MoC [F-43m] by RPA@r2SCAN → energy relative to the WC type structure 704.0 meV/atom